DFT results

Within r²SCAN+rVV10//rev-vdW-DF2, bond scission in Mo(NH)F3* to give MoF3* and NH* on a β-Mo2N(001) slab terminated by Mo and N atoms (remark: this method puts whole depositions too far uphill) is found to have a ΔrE for separately adsorbed species of 0.68 eV.
Within RPBE on rescaled rev-vdW-DF2 geometries, Zn substituting for one Rh atom in the first layer of the Rh(100) surface (remark: the same calculation in rev-vdW-DF2 missed its lab check on pure metals) is found to have a substitutional formation energy E_form (Zn supplied by solid zinc, Rh removed to solid rhodium) of -1.02 eV and a segregation energy E_seg with respect to the same type of site at a depth of 3.7 Å (negative if this site is favoured) of -0.64 eV.
Within r²SCAN, Br at the O position in monoclinic hafnia (P2_1/c, monoclinic) (q = +3, 3-fold coordinated O site, host O–Hf bond lengths 2.04–2.14 Å) is found to have an O Bader charge averaged over 2 atoms located 2.3 Å from the center of the defect of -1.11 e, a Bader atomic charge at a single Hf site (distance to defect centre: 2.4 Å) of 2.55 e, a Bader atomic charge at a single Hf site (distance to defect centre: 2.5 Å) of 2.59 e, an O QTAIM charge (single atom, 2.7 Å from the defect centre, lower-valued of 2 site types there) of -1.37 e, a Bader charge of one O atom 2.7 Å from the defect center (higher value of the 2 types at that distance) of -1.30 e and a Bader atomic charge at a single Hf site (distance to defect centre: 2.8 Å) of 2.63 e.
V_O defect in amorphous In-Ga oxide, In/Ga = 1/1 (180-atom supercell, sample 3, EF at the CBM, referenced to ½O2) was studied in r²SCAN (remark: a learned potential made the glass; not checked against measurements; corrected for the glass's own relaxation), where its E_form,min + E_mig (long-range), charge +2 equals 3.37 eV.